{"compound": "Mn2RuSi", "space_group": "F-43m", "method": "r2SCAN", "mean linear thermal expansion (1000 K) [ppm/K]": 14.6}
{"compound": "2H Cu3Al martensite", "method": "r2SCAN", "mean linear thermal expansion (100 K) [ppm/K]": 8.8, "mean linear thermal expansion (200 K) [ppm/K]": 13.2, "mean linear thermal expansion (300 K) [ppm/K]": 14.4, "mean linear thermal expansion (400 K) [ppm/K]": 14.9, "mean linear thermal expansion (500 K) [ppm/K]": 15.1, "mean linear thermal expansion (700 K) [ppm/K]": 15.4}
{"compound": "LaCrOS2", "space_group": "Pnma, No. 62", "method": "r2SCAN", "mean linear thermal expansion (100 K) [ppm/K]": 5.3, "mean linear thermal expansion (200 K) [ppm/K]": 8.6, "mean linear thermal expansion (300 K) [ppm/K]": 9.8, "mean linear thermal expansion (400 K) [ppm/K]": 10.3, "mean linear thermal expansion (500 K) [ppm/K]": 10.5, "mean linear thermal expansion (700 K) [ppm/K]": 10.8}
{"compound": "ZrTi7N8", "space_group": "Fm-3m, No. 225", "method": "r2SCAN", "mean linear thermal expansion (100 K) [ppm/K]": 3.1, "mean linear thermal expansion (200 K) [ppm/K]": 6.3, "mean linear thermal expansion (300 K) [ppm/K]": 8.0, "mean linear thermal expansion (400 K) [ppm/K]": 8.8, "mean linear thermal expansion (500 K) [ppm/K]": 9.3, "mean linear thermal expansion (700 K) [ppm/K]": 9.8}
{"compound": "Bi6WO12", "space_group": "R-3, No. 148", "method": "r2SCAN+rVV10", "mean linear thermal expansion (100 K) [ppm/K]": 6.9, "mean linear thermal expansion (200 K) [ppm/K]": 8.1, "mean linear thermal expansion (300 K) [ppm/K]": 8.5, "mean linear thermal expansion (400 K) [ppm/K]": 8.7, "mean linear thermal expansion (500 K) [ppm/K]": 8.8, "mean linear thermal expansion (700 K) [ppm/K]": 8.9}
{"compound": "chalcopyrite zinc tin arsenide", "space_group": "I-42d, No. 122", "method": "r2SCAN+rVV10", "mean linear thermal expansion (100 K) [ppm/K]": 3.2, "mean linear thermal expansion (200 K) [ppm/K]": 5.8, "mean linear thermal expansion (300 K) [ppm/K]": 6.5, "mean linear thermal expansion (400 K) [ppm/K]": 6.8, "mean linear thermal expansion (500 K) [ppm/K]": 6.9, "mean linear thermal expansion (700 K) [ppm/K]": 7.0}
{"compound": "TiW3", "space_group": "Fm-3m", "method": "r2SCAN", "mean linear thermal expansion (100 K) [ppm/K]": 3.3, "mean linear thermal expansion (200 K) [ppm/K]": 4.9, "mean linear thermal expansion (300 K) [ppm/K]": 5.3, "mean linear thermal expansion (400 K) [ppm/K]": 5.5, "mean linear thermal expansion (500 K) [ppm/K]": 5.6, "mean linear thermal expansion (700 K) [ppm/K]": 5.7}
{"compound": "tetragonal WSi2", "space_group": "I4/mmm", "method": "r2SCAN", "mean linear thermal expansion (1000 K) [ppm/K]": 7.4, "mean linear thermal expansion (1300 K) [ppm/K]": 7.5}
{"compound": "epsilon-tricobalt nitride", "method": "r2SCAN", "mean linear thermal expansion (100 K) [ppm/K]": 5.0, "mean linear thermal expansion (200 K) [ppm/K]": 8.3, "mean linear thermal expansion (300 K) [ppm/K]": 9.6, "mean linear thermal expansion (400 K) [ppm/K]": 10.2, "mean linear thermal expansion (500 K) [ppm/K]": 10.4, "mean linear thermal expansion (700 K) [ppm/K]": 10.6}
{"compound": "LaFe2P2", "space_group": "I4/mmm, No. 139", "method": "r2SCAN", "mean linear thermal expansion (100 K) [ppm/K]": 6.7, "mean linear thermal expansion (200 K) [ppm/K]": 10.0, "mean linear thermal expansion (300 K) [ppm/K]": 11.1, "mean linear thermal expansion (400 K) [ppm/K]": 11.5, "mean linear thermal expansion (500 K) [ppm/K]": 11.7, "mean linear thermal expansion (700 K) [ppm/K]": 11.9}
{"compound": "TaPd", "space_group": "P4/nmm", "method": "r2SCAN", "mean linear thermal expansion (100 K) [ppm/K]": 5.3, "mean linear thermal expansion (200 K) [ppm/K]": 6.9, "mean linear thermal expansion (300 K) [ppm/K]": 7.3, "mean linear thermal expansion (400 K) [ppm/K]": 7.4, "mean linear thermal expansion (500 K) [ppm/K]": 7.5, "mean linear thermal expansion (700 K) [ppm/K]": 7.6}
{"compound": "orthorhombic CaVO3", "space_group": "Pnma, No. 62", "method": "r2SCAN+U", "mean linear thermal expansion (1000 K) [ppm/K]": 9.5}
{"compound": "chalcopyrite CuGaS2", "space_group": "I-42d", "method": "r2SCAN", "mean linear thermal expansion (1000 K) [ppm/K]": 10.6, "mean linear thermal expansion (1300 K) [ppm/K]": 10.7}
{"compound": "Al5C3N", "space_group": "P63mc, No. 186", "method": "r2SCAN", "mean linear thermal expansion (1300 K) [ppm/K]": 7.9}
{"compound": "Zn4BeS5", "space_group": "I-4m2", "method": "r2SCAN", "mean linear thermal expansion (1300 K) [ppm/K]": 8.7}
{"compound": "alpha-AlF3", "space_group": "R-3c", "method": "r2SCAN", "mean linear thermal expansion (100 K) [ppm/K]": 8.6, "mean linear thermal expansion (200 K) [ppm/K]": 15.6, "mean linear thermal expansion (300 K) [ppm/K]": 18.8, "mean linear thermal expansion (400 K) [ppm/K]": 20.0, "mean linear thermal expansion (500 K) [ppm/K]": 21.0, "mean linear thermal expansion (700 K) [ppm/K]": 22.0}
{"compound": "LaRu3B2", "space_group": "P6/mmm, No. 191", "method": "r2SCAN", "mean linear thermal expansion (100 K) [ppm/K]": 5.5, "mean linear thermal expansion (200 K) [ppm/K]": 8.0, "mean linear thermal expansion (300 K) [ppm/K]": 9.1, "mean linear thermal expansion (400 K) [ppm/K]": 9.7, "mean linear thermal expansion (500 K) [ppm/K]": 10.0, "mean linear thermal expansion (700 K) [ppm/K]": 10.4}
{"compound": "CaAg2Ge2", "space_group": "I4/mmm, No. 139", "method": "r2SCAN", "mean linear thermal expansion (100 K) [ppm/K]": 14.4, "mean linear thermal expansion (200 K) [ppm/K]": 17.7, "mean linear thermal expansion (300 K) [ppm/K]": 18.5, "mean linear thermal expansion (400 K) [ppm/K]": 18.8, "mean linear thermal expansion (500 K) [ppm/K]": 19.0, "mean linear thermal expansion (700 K) [ppm/K]": 19.2}
{"compound": "CaHg2", "space_group": "P6/mmm", "method": "r2SCAN", "mean linear thermal expansion (100 K) [ppm/K]": 25.0, "mean linear thermal expansion (200 K) [ppm/K]": 28.0, "mean linear thermal expansion (300 K) [ppm/K]": 28.0}
{"compound": "MnNiSi", "space_group": "Pnma, No. 62", "method": "r2SCAN", "mean linear thermal expansion (100 K) [ppm/K]": 5.7, "mean linear thermal expansion (200 K) [ppm/K]": 10.1, "mean linear thermal expansion (300 K) [ppm/K]": 11.8, "mean linear thermal expansion (400 K) [ppm/K]": 12.5, "mean linear thermal expansion (500 K) [ppm/K]": 12.9, "mean linear thermal expansion (700 K) [ppm/K]": 13.4}
{"compound": "BN (boron nitride)", "space_group": "F-43m, No. 216", "method": "r2SCAN", "mean linear thermal expansion (1300 K) [ppm/K]": 5.8}
{"compound": "Fe2VSn", "space_group": "Fm-3m, No. 225", "method": "r2SCAN", "mean linear thermal expansion (100 K) [ppm/K]": 7.6, "mean linear thermal expansion (200 K) [ppm/K]": 11.4, "mean linear thermal expansion (300 K) [ppm/K]": 12.5, "mean linear thermal expansion (400 K) [ppm/K]": 13.0, "mean linear thermal expansion (500 K) [ppm/K]": 13.3, "mean linear thermal expansion (700 K) [ppm/K]": 13.6}
{"compound": "B1 titanium monocarbide", "expt.": "linear thermal expansion coefficient 7.74 10⁻⁶/K (face-centred cubic)", "method": "r2SCAN", "mean linear thermal expansion (100 K) [ppm/K]": 1.4, "mean linear thermal expansion (200 K) [ppm/K]": 4.2, "mean linear thermal expansion (300 K) [ppm/K]": 5.9, "mean linear thermal expansion (400 K) [ppm/K]": 6.8, "mean linear thermal expansion (500 K) [ppm/K]": 7.3, "mean linear thermal expansion (700 K) [ppm/K]": 7.8}
{"compound": "CsCl-type rhodium aluminide", "method": "r2SCAN", "mean linear thermal expansion (1000 K) [ppm/K]": 9.7, "mean linear thermal expansion (1300 K) [ppm/K]": 9.9}
{"compound": "AuSb2 (gold diantimonide)", "space_group": "Pa-3, No. 205", "method": "r2SCAN", "mean linear thermal expansion (100 K) [ppm/K]": 8.5, "mean linear thermal expansion (200 K) [ppm/K]": 10.3, "mean linear thermal expansion (300 K) [ppm/K]": 10.7, "mean linear thermal expansion (400 K) [ppm/K]": 10.8, "mean linear thermal expansion (500 K) [ppm/K]": 10.9, "mean linear thermal expansion (700 K) [ppm/K]": 11.1}
{"compound": "calcite-type InBO3", "space_group": "R-3c", "method": "r2SCAN", "mean linear thermal expansion (1000 K) [ppm/K]": 6.8, "mean linear thermal expansion (1300 K) [ppm/K]": 7.0}
{"compound": "MnGe", "space_group": "P213", "method": "r2SCAN", "mean linear thermal expansion (100 K) [ppm/K]": 18.4, "mean linear thermal expansion (200 K) [ppm/K]": 25.0, "mean linear thermal expansion (300 K) [ppm/K]": 27.0, "mean linear thermal expansion (400 K) [ppm/K]": 27.0, "mean linear thermal expansion (500 K) [ppm/K]": 28.0, "mean linear thermal expansion (700 K) [ppm/K]": 28.0}
{"compound": "delafossite LaCuO2", "method": "r2SCAN", "mean linear thermal expansion (1300 K) [ppm/K]": 5.0}
{"compound": "YNiSi3", "space_group": "Cmmm, No. 65", "method": "r2SCAN", "mean linear thermal expansion (100 K) [ppm/K]": 4.8, "mean linear thermal expansion (200 K) [ppm/K]": 8.1, "mean linear thermal expansion (300 K) [ppm/K]": 9.3, "mean linear thermal expansion (400 K) [ppm/K]": 9.8, "mean linear thermal expansion (500 K) [ppm/K]": 10.1, "mean linear thermal expansion (700 K) [ppm/K]": 10.4}
{"compound": "Ca3Ta2O8", "space_group": "C2/c, No. 15", "method": "r2SCAN", "mean linear thermal expansion (100 K) [ppm/K]": 3.5, "mean linear thermal expansion (200 K) [ppm/K]": 6.5, "mean linear thermal expansion (300 K) [ppm/K]": 8.0, "mean linear thermal expansion (400 K) [ppm/K]": 8.7, "mean linear thermal expansion (500 K) [ppm/K]": 9.1}
{"compound": "MnGa2O4", "space_group": "Fd-3m", "method": "r2SCAN+U", "mean linear thermal expansion (1000 K) [ppm/K]": 8.7, "mean linear thermal expansion (1300 K) [ppm/K]": 8.8}
{"compound": "Ba4IrO6", "space_group": "R-3c, No. 167", "method": "r2SCAN", "mean linear thermal expansion (100 K) [ppm/K]": 7.5, "mean linear thermal expansion (200 K) [ppm/K]": 10.7, "mean linear thermal expansion (300 K) [ppm/K]": 11.9, "mean linear thermal expansion (400 K) [ppm/K]": 12.4, "mean linear thermal expansion (500 K) [ppm/K]": 12.6, "mean linear thermal expansion (700 K) [ppm/K]": 12.9}